Simulation summary

Crystal	Space group	Theory	Volume [A^3/atom]
Li4Pd4Ge	I4/mmm	PET-OMat-S (machine-learned potential)	14